DFT results

We ran r2SCAN, of the electrons alone, at long wavelengths on CsTe2O6 [R-3m] and found that its linear birefringence is 0.439 and its refractive index is 2.416.

When CaAlB3O7 [P3m1] is calculated with r2SCAN, of the electrons alone, at long wavelengths, the linear birefringence is 0.004 and the refractive index is 1.754. In the lab, CaAlB3O7 (johachidolite, Cmme) shows a refractive index of 1.717 (at 589 nm, single value).

We ran HSE06, of the electrons alone, at long wavelengths on YAlN2 [P3_121] and found that its linear birefringence is 0.033 and its refractive index is 2.310.

When Sb8Se3S9 [P-1] is calculated with HSE06+D3, of the electrons alone, at long wavelengths, the linear birefringence is 0.797 and the refractive index is 3.583.

When BaO3 [Aea2] is calculated with r2SCAN, of the electrons alone, at long wavelengths, the linear birefringence is 0.094 and the refractive index is 1.727.

We ran r2SCAN+U, of the electrons alone, at long wavelengths on TiWO5 [Cm] and found that its linear birefringence is 0.065 and its refractive index is 2.170.

When vanadium dioxyfluoride [Cmm2] is calculated with r2SCAN+U, of the electrons alone, at long wavelengths, the linear birefringence is 0.838 and the refractive index is 2.021.

We ran r2SCAN, of the electrons alone, at long wavelengths on KNa11Al4F24 [R3] and found that its linear birefringence is 0.002 and its refractive index is 1.356.

When Ge2Po3O10 [P-1] is calculated with HSE06, of the electrons alone, at long wavelengths, the linear birefringence is 0.174 and the refractive index is 2.217.

We ran r2SCAN, of the electrons alone, at long wavelengths on tungstic oxide [P2_1/c] and found that its linear birefringence is 0.302 and its refractive index is 2.313. Measurements on WO3 (phase not stated) find a refractive index of 2.29 (film, at 550 nm, depends on deposition conditions).

When zinc-blende GeSi [F-43m] is calculated with HSEsol, of the electrons alone, at long wavelengths, the linear birefringence is 0.000 and the refractive index is 3.515.

When BAsO3 [Cc] is calculated with r2SCAN, of the electrons alone, at long wavelengths, the linear birefringence is 0.172 and the refractive index is 1.695.